Calculated properties

CaMgS₂ (112̄0) surface [No. 166], film 5.7 angstroms in thickness | HSE06@PBE | computed E_g: 2.50 eV
Pb₂SeTe (110) surface [No. 26], film 15.9 angstroms in thickness | DFT-PBE (remark: doubtful: it includes the strain energy of another functional's geometry) | surface energy per unit area: 0.07 J m⁻²
IrPt₃Si₄ [No. 6], Ni at the Ir position, 1/4 substitution | DFT-PBE | energy of substitution: 0.52 eV
Ga₃PAs₂ [No. 25], S at the As position (site 3 of 3), 1/8 substitution | revPBE | computed largest E_g near the Fermi energy: 0.254 eV | computed energy gap between occupied and unoccupied states: 0.000 eV